We ran r²SCAN+rVV10 on cubic AlBiO3 (remark: doubtful) and found that its hole conductivity effective mass (directional harmonic mean) is 1.194 mₑ.
When CdZnSi2O6 (R3) (+3% uniaxial strain along [1-100]) is calculated with PBE+D3(BJ) (remark: doubtful), the hole conductivity effective mass (directional harmonic mean) is 2.054 mₑ.
We ran PBE+D3(BJ) on Se3As2S11 (No. 2) (uniaxial [001] strain of -1.6%) and found that its hole conductivity effective mass (directional harmonic mean) is 1.096 mₑ, its strain-induced change in total energy is 0.701 meV per atom and its tension-positive uniaxial stress is -0.578 GPa.
When In4GaAl2P7 (No. 160) (2 GPa) is calculated with DFT-PBEsol, the hole conductivity effective mass (directional harmonic mean) is 0.240 mₑ.
When Ba2SnTiO6 (P4/mmm) is calculated with DFT-PBEsol (remark: doubtful), the hole conductivity effective mass (directional harmonic mean) is 1.151 mₑ.
When zincblende gallium monophosphide is calculated with PBEsol+D3, the hole conductivity effective mass (directional harmonic mean) is 0.204 mₑ. When it is measured, the hole mass is 0.5 m_e (zincblende, 300 K).
When antifluorite Rb2Se (Fm-3m) is calculated with DFT (LDA) (remark: doubtful), the hole conductivity effective mass (directional harmonic mean) is 2.246 mₑ.
We ran DFT (LDA) on cubic BaTiO3 (Pm-3m) (remark: doubtful) and found that its hole conductivity effective mass (directional harmonic mean) is 1.180 mₑ.
When lithium metathiogermanate (No. 36) is calculated with rSCAN, the hole conductivity effective mass (directional harmonic mean) is 0.718 mₑ.
We ran AM05 on RbZn2BO3H2 (No. 155) (cell parameters taken from RbZn2BO3F2) (remark: doubtful) and found that its hole conductivity effective mass (directional harmonic mean) is 5.804 mₑ.
We ran DFT-PBE on SnGe3Si2N8 (No. 6) (remark: doubtful) and found that its hole conductivity effective mass (directional harmonic mean) is 1.989 mₑ.
When CdZnSn2O6 (R3) (-2.4% biaxial strain in the (0001) plane) is calculated with DFT (LDA), the hole conductivity effective mass (directional harmonic mean) is 2.287 mₑ.